First-principles data

Compound, Space group, System, Functional, Remark, Result
tin(IV) dimethylamide adsorbed on the bare (0001) surface of Ti, -, "coverage 0.84 per nm², reacted: split into SnC2H6N (on Ti), C2H5N (on Ti), 3 × H (on Ti), C2H6N (on Ti) and C2H4N (on Ti), 3 Sn-N and 3 C-H bonds opened", vdW-DF2, may include a change of the slab's magnetic state, closest bonding distance of adsorbate Sn to surface Ti 2.64 Å
"H/Ge(001)-(2×1), H-covered everywhere but the reaction site", -, "reaction AsH2C(CH3)3(g) → AsHC(CH3)3* + H* (dissociative adsorption; AsHC(CH3)3 goes to the Ge atom and H to the Sn atom) at the two atoms of one dimer (bare Ge and bare Sn), surface supercell of 2.56 nm²", transition-state theory on rev-vdW-DF2//r²SCAN+rVV10, r2SCAN+rVV10 missed its lab check on barriers, log10 of the rate coefficient in s⁻¹ for crossing the barrier out of the adsorbed state at 300 °C 6.1; log10 of the rate coefficient in s⁻¹ for crossing the barrier out of the adsorbed state at 400 °C 7.1; log10 of the rate coefficient in s⁻¹ for crossing the barrier out of the adsorbed state at 500 °C 7.8
Si, -, "complex of N on a lattice site and S on a lattice site (NSi–SSi), charge 0, spin 1/2, about C3v symmetry, nucleus: Si with 4 Si at 2.35 to 2.41 Å, 5.92 Å from the atom with the most spin, mean of 6 alike", r²SCAN on HSE06 geometries, the cell is far too small for this state; sensitive to the k-mesh, spin density integrated over the atom's Voronoi cell 0.007 electrons
diffusion of the pair of substitutional Mg and a vacancy on Al sites along the Σ5 (310)[001] symmetric tilt grain boundary in L12 Al3Sc, -, -, RPBE, not checked against measurements, "migration activation energy E_a,m parallel to [001] 1.19 eV; migration activation energy E_a,m parallel to [13̄0] 2.05 eV; minimum migration barrier over directions, relative to the bulk value 0.24 eV; migration barrier in the easiest direction minus the bulk's, plus the segregation energy -0.94 eV"
clean rutile TiO₂ (110) surface, -, "ordered monolayer of the carboxylic acid C11H5F17O2 (R-COOH → RCOO* + H*, R = 1H,1H,2H,2H-perfluorodecyl, H* on a surface anion)", BEEF-vdW on rev-vdW-DF2 geometries, "this kind of calculation missed its lab check; sensitive to the slab's thickness; at one density or more, protons moved, so the layer isn't quite the equation's product", "coverage Γ of lowest E per molecule (tested at 2.09, 2.61 and 3.49) 2.09 molecules/nm²"
C, Fd-3m, "B on C's site next to interstitial C, in its lowest form at each charge", HSE06, -, (+/0) level relative to the valence band maximum 1.22 eV; pressure coefficient of ε(+1/0) − E_V 3 meV/GPa; rate of change with pressure of E_C − E_T for the (+1/0) level 3 meV/GPa
amorphous oxide of Ga and Zn in the atomic ratio 2:1, -, "O atom (bonded to 2 Ga and 1 Zn; 2.74 Å from the defect) at an O vacancy (charge 0; the missing O was bonded to 2 Ga and 1 Zn; nearest metals Ga at 1.5 Å, Ga at 1.6 Å, Zn at 1.6 Å, Zn at 3.7 Å and Ga at 3.8 Å)", HSE06 on r²SCAN geometries, such values missed their lab check; a learned potential made the glass, ¹⁷O quadrupole coupling constant (C_Q) 4.19 MHz
surface reaction HCOOH(ads) → HCOO(ads) + H(ads) on Ru(101̄5) precovered with 1.8 ethylcyclopentadienyl groups per nm², -, A = 1.69 nm², optB88-vdW//rev-vdW-DF2, not checked against measurements; an adsorbed state may be short-lived, "reaction energy relative to isolated adsorbed species, without coadsorbate interactions -1.37 eV"
"single bismuth adatom at the B-type step edge, with its triangular microfacet, on rhodium (111)", -, -, transition-state theory on PBEsol, "the same calculation in r2SCAN+rVV10 missed its lab check on barriers; the prefactor is assumed, and may be tenfold off", step-edge exchange rate per path for adatom descent at 25 °C 7.8 s⁻¹; step-edge exchange rate per path for adatom descent at 100 °C 1400 s⁻¹; step-edge exchange rate per path for adatom descent at 250 °C 540000 s⁻¹; step-edge exchange rate per path for adatom descent at 400 °C 1.4e+07 s⁻¹
α-quartz SiO2, P3221, "Zr on Si's site next to interstitial Cu, charge +2, spin 1/2, about C1 symmetry, nucleus: O with 1 Si at 1.65 Å, 1 Zr at 2.03 Å and 1 Cu at 2.05 Å, 2.05 Å from the atom with the most spin", r²SCAN on HSE06 geometries, -, C_Q(¹⁷O) 3.60 MHz; spin density integrated over the atom's Voronoi cell 0.076 electrons
"RuCp2 adsorbed on AlN(0001), with three F for every four top Al atoms", -, "intact molecule, surface coverage 1.00 nm^-2", RPBE-D3//r²SCAN+rVV10, not checked against measurements; the slab has an unscreened polarization field; a bond of the surface opens, "energy of adsorption, negative when adsorption is favorable -1.67 eV"
the aqueous equilibrium [Fe(CH2N5)(H2O)5]⁺ ⇌ [Fe(CH2N5)(OH)(H2O)4] + H⁺, -, "ligand, in any protonation state: 5-aminotetrazolate", r²SCAN-D4/SMD//B3LYP-D4 with no outer waters and a literature proton hydration energy, the same calculation in ωB97M-V/SMD missed its lab check; the method's mean absolute error on like measurements is 4.0 log units, acid dissociation constant (pKa) at 25 °C 9.6
Co, P6₃/mmc, "tensile axis ∥ [21̄1̄0], all other σ_ij = 0", PBEsol, -, ε_trans along [0001] at ε_axial = +8.8% -1.6 %; ε_trans along [0001] at ε_axial = +10% -2.0 %
KTaO3, Pm-3m, "cubic perovskite structure, in tension along [111], other stresses relaxed", r²SCAN, "not checked against measurements; run without spin, though a magnetic state lies lower at the highest stress; in r2SCAN an instability sets in before the peak", engineering strain at the peak of the tensile stress–strain curve 50 %
clean rutile GeO₂ (110) surface, -, "ordered monolayer of the phosphonic acid C8H19O3P (R-PO(OH)2 → RPO3H* + H*, R = octyl, H* on a surface anion), 1-molecule cell, 2.8 molecules/nm²", rev-vdW-DF2, this kind of calculation missed its lab check; sensitive to the slab's thickness; such tilts were far too large, chain tilt angle from the surface normal 60 deg
Si₃₀B₈O₇₂ model of borosilicate glass with four B for every 15 Si, -, "one CO2 molecule, min.-energy site, 1 cell, d(center–nearest atom) = 2.67 Å in pristine glass, min. contact d(O···B) = 2.75 Å", rev-vdW-DF2 on r²SCAN+rVV10 geometries, not checked against measurements; the glass is a bond-switching model; a lower site may be missing, "solution energy E_sol (gas-phase reference, negative = bound) -0.34 eV"
amorphous oxide of Ga and Zn in the atomic ratio 1:1, -, "Zn atom (bonded to 4 O; 3.61 Å from the defect) at an O vacancy (charge +2; the missing O was bonded to 1 Ga and 2 Zn; nearest metals Zn at 1.9 Å, Ga at 2.4 Å, Zn at 2.4 Å, Ga at 2.7 Å and Zn at 2.8 Å)", r²SCAN, such values missed their lab check; a learned potential made the glass, nuclear quadrupole coupling constant C_Q of ⁶⁷Zn 15.6 MHz; asymmetry parameter η of the electric field gradient tensor 0.04
"tetragonal P42/nmc HfO₂ with Sc and V substituting 3.12% and 3.12% of the cations, respectively", -, "fully relaxed, single Hf₃₀ScVO₆₄ SQS", r²SCAN+rVV10, -, ECN(O) 3.2; mean interatomic distance from O to its bonded neighbors 2.107 Å
bixbyite In2O3, Ia-3, "Tc on In's site, charge +1, spin 3/2, on the In site with 6 O at a mean 2.18 Å, about S6 symmetry, nucleus: Tc with 6 O at 2.04 Å, part of the defect and with the most spin", PBEsol on HSE06 geometries, -, spin density integrated over the atom's Voronoi cell 2.243 electrons
rutile SnO2, P42/mnm, "vanadium (V, which isn't a vacancy) on Sn's site, in its lowest form at each charge", DD-r²SCAN, not checked against measurements, "relaxation volume at charge -1, Fermi level at the top of the valence band -2.2 Å3; relaxation volume for q = -1, E_F at the CBM -10.8 Å3"
gas-phase Zr(CH₃)₃Cl···Al(CH₃)₃ adduct formed prior to ligand exchange to Zr(CH₃)₄ and Al(CH₃)₂Cl, -, S = 0, ωB97M-V//ωB97X-D3(BJ), not checked against measurements, enthalpy relative to the separated reactants at 298 K -74.4 kJ/mol
theta-Al₂O₃, C2/m, "complex of Al-site Mg and H at an interstitial site (Mg_Al–Hᵢ), net charge -1, electron spin 1/2, host Al site with 6 bonds to O averaging 1.93 Å, symmetry close to C1", PBEsol on HSE06 geometries, this charge is never the stable one, integrated spin density summed over all Al sites 0.11 electrons; integrated spin density summed over all H sites 0.46 electrons; integrated spin density summed over all Mg sites 0.00 electrons; integrated spin density summed over all O sites 0.42 electrons
amorphous 3:2:1 indium-gallium-zinc oxide, -, "In atom (bonded to 5 O; to 6 O without the defect; 2.37 Å from the defect) at an O vacancy (charge +2; the missing O was bonded to 3 In and 1 Ga; nearest metals In at 2.3 Å, In at 2.4 Å, Ga at 2.4 Å, In at 2.5 Å and Ga at 3.7 Å)", HSE06 on r²SCAN geometries, "such values missed their lab check, which had only other elements; a learned potential made the glass", ¹¹⁵In NQCC (C_Q) -378 MHz
gas-phase ion-pair formation e⁻ + LaH(iPr)2 → LaH(iPr)⁺ + iPr⁻ + e⁻, -, -, r²SCAN-D4//ωB97X-D3(BJ), not checked against measurements, minimum energy thermochemically required for the reaction at 0 K 7.68 eV
amorphous oxide of Ga and Zn in the atomic ratio 1:2, -, "O atom (bonded to 3 Zn; 3.44 Å from the defect) at interstitial H (charge -1; as a hydroxyl; nearest metals Zn at 2.4 Å, Ga at 2.6 Å, Zn at 2.6 Å, Ga at 2.6 Å and Zn at 3.0 Å)", r²SCAN, "not checked against measurements; a learned potential made the glass; metals trap two of the electrons, and in HSE06 such forms are almost never as stable as charge +1; without the cell's charged background, about 0.2 eV higher per unit of positive charge; with the core hole its sign may differ", initial-state contribution to the O 1s binding energy shift from the average over O atoms in the defect-free film -0.65 eV; defect-induced initial-state shift in the O 1s binding energy of the same atom -0.39 eV
Pt diffusion along the Cu(111)/Ta-terminated WC-type TaN(0001) coincidence interface, -, "4:3 supercell match, relative rotation 30°, with the strain (-0.6% and -0.6%) applied to TaN", r²SCAN, this method missed its lab check; an idealized interface, "ΔE_seg (reference: most stable solute site in bulk Cu, negative = segregation favored) -0.39 eV"
TiSi2, Cmcm, "V migration by the vacancy mechanism, on Ti's site, paired with a vacancy of Ti, axes a < c < b, rich limits set by the pure elements or spontaneous vacancies, ignoring other compounds", PBEsol on r²SCAN geometries, the same calculation in r2SCAN missed its lab check; an upper bound; diffusion in real samples may be far faster, activation energy for diffusion including vacancy formation in the titanium-rich limit 7.61 eV; activation energy for diffusion including vacancy formation in the silicon-rich limit 5.59 eV
amorphous InGaZnO₄ generated with a cooling rate of 3 K/ps, -, "Ga atom (bonded to 4 O; to 5 O without the defect; 2.41 Å from the defect) at interstitial H (charge +1; as a hydroxyl; nearest metals Ga at 2.4 Å, Zn at 2.5 Å, In at 2.6 Å, In at 3.1 Å and Zn at 3.1 Å)", HSE06 on r²SCAN geometries, such values missed their lab check; a learned potential made the glass, ⁷¹Ga quadrupole coupling C_Q (eQV_zz/h) 26.3 MHz
intermetallic Ni₂Al₃, P3̄m1, "diffusion of interstitial P, in its equilibrium configuration P kicks out a host Al atom and occupies its site", PBEsol on rescaled r²SCAN geometries, not checked against measurements, 3D migration energy barrier E_m without zero-point correction 2.69 eV; activation energy for three-dimensional migration including r2SCAN zero-point energy 2.67 eV
the gas-phase dissociative electron attachment e⁻ + SnHEt3 → SnHEt2 + C2H5⁻, -, -, CCSD(T)//ωB97X-D3(BJ), not checked against measurements, minimum energy thermochemically required for the reaction at 0 K 3.03 eV
SiO₂ on a 4H-SiC(11̄00) substrate, -, "interstitial C (charge +1; spin moment 1 μB; 3.5 Å into the amorphous SiO2 from the interface; nearest its centre are C at 0.0 Å, O at 1.1 Å and O at 2.8 Å) in a stack", PBEsol on HSE06 geometries, atoms' shifts narrowly missed their lab check; one small model of the interface; atoms move off their sites, defect-induced initial-state O 1s CLS of a single atom at 1.1 Å from the centre of the defect 1.64 eV; defect-induced initial-state O 1s CLS of a single atom at 2.8 Å from the centre of the defect 0.28 eV; defect-induced initial-state O 1s CLS of a single atom at 2.9 Å from the centre of the defect 1.16 eV; defect-induced initial-state O 1s CLS of a single atom at 3.0 Å from the centre of the defect 0.54 eV; defect-induced initial-state O 1s CLS of a single atom at 3.1 Å from the centre of the defect 0.46 eV; defect-induced initial-state O 1s CLS of a single atom at 3.3 Å from the centre of the defect 0.82 eV
monoclinic HfO₂, -, "complex of Hf-site Ca and Li at an interstitial site (Ca_Hf–Liᵢ), charge 0, spin 1/2, about C1 symmetry, nucleus: O with 2 Hf at 2.07 to 2.12 Å, 1 O at 2.29 Å and 1 Ca at 2.36 Å, with the most spin", HSE06, this charge is never the stable one, isotropic hyperfine parameter a for ¹⁷O -61.3 MHz; uniaxial hyperfine constant b of the oxygen-17 nucleus (A∥ = a + 2b) -91.3 MHz; C_Q(¹⁷O) -10.2 MHz; η_Q 0.38; spin density integrated over the atom's Voronoi cell 0.582 electrons; s-projected spin magnetization within the atom's PAW sphere 0.012 electrons